DFT results

native oxide of Co metal (wurtzite CoO(0001) model, 5.7 bridging OH groups per nm²), reaction [C6H6N]* + Hf(NMe2)4 → NMe2* + [C6H6N]Hf(NMe2)3 (Hf(NMe2)4 = tetrakis(dimethylamido)hafnium) at a full inhibitor layer of aniline (bound by aniline + OH* → C6H6N* + H2O; 3.6 per nm²), less one molecule per cell,, in-plane cell area 1.40 nm², pressure of the gas 10 Pa by transition-state theory on r2SCAN+rVV10 (remark: not checked against measurements; a higher saddle may lie on the way; from a constrained structure, not a true saddle; the products lie above the transition state; the top may be a constrained point on the way into the layer; with estimated vibrations) → Arrhenius activation energy of the reaction from the adsorbed state (250 °C) 0.50 eV, log10 of the prefactor of the reaction from the adsorbed state in s⁻¹ (250 °C) 12.1, log10 of the rate constant of the reaction from the adsorbed state in s⁻¹ (250 °C) 7.2, log10 of the reaction probability per collision (250 °C) -3.3
amorphous Si2N2O (1.7 NH2/nm², 3.4 OH/nm², 3.4 NH/nm²), reaction O-H* + Ge2H6 → O-GeH2(GeH3)* + H2, in-plane cell area 1.18 nm², pressure of the gas 10 Pa by transition-state theory on HSE06-D3(BJ)//r2SCAN+rVV10 (remark: r2SCAN+rVV10 missed its lab check on sticking probabilities; its edge-sharing tetrahedra may be unusually reactive; one patch of a glass that a learned potential made; the slab has a lower form; with estimated vibrations) → Arrhenius activation energy of the reaction from the adsorbed state (250 °C) 1.76 eV, log10 of the rate constant of the reaction from the adsorbed state in s⁻¹ (250 °C) -5.8, log10 of the reverse rate constant in s⁻¹ (250 °C) -2.3, log10 of the reaction probability per collision (250 °C) -17.0
amorphous Al2O3 with 7.2 OH per nm², reaction [C6H4N3]* + MoCl5 → Cl* + [C6H4N3]MoCl4 at a full inhibitor layer of benzotriazole (bound by benzotriazole + OH* → C6H4N3* + H2O; 3.6 per nm²), 1.11 nm² cell, gas at 10 Pa by transition-state theory on rev-vdW-DF2//r2SCAN+rVV10 (remark: not checked against measurements; from a constrained structure, not a true saddle; one patch of a glass that a learned potential made; the slab has a lower form; with estimated vibrations) → Arrhenius activation energy of the reaction from the adsorbed state (400 °C) 2.31 eV, log10 of the rate constant of the reaction from the adsorbed state in s⁻¹ (400 °C) -6.9, log10 of the reaction probability per collision (400 °C) -19.8
clean tungsten (110) surface, reaction Hf(OtBu)4 → C16H35HfO4* + H* (by C-H scission; Hf(OtBu)4 = tetrakis(tert-butoxo)hafnium) at a full inhibitor layer of trimethoxy(propyl)silane (bound by Si(nPr)(OMe)3 → SiC5H13O2* + CH2O* + ½ H2; 2.0 per nm²), less one molecule per cell,, in-plane cell area 1.48 nm², pressure of the gas 10 Pa by transition-state theory on r2SCAN+rVV10 (remark: not checked against measurements; the reference layer relaxed to a lower form; with estimated vibrations) → Arrhenius activation energy of the reaction from the adsorbed state (250 °C) 0.45 eV, log10 of the prefactor of the reaction from the adsorbed state in s⁻¹ (250 °C) 9.7, log10 of the rate constant of the reaction from the adsorbed state in s⁻¹ (250 °C) 5.4, log10 of the reverse rate constant in s⁻¹ (250 °C) 0.3, log10 of the reaction probability per collision (250 °C) -4.1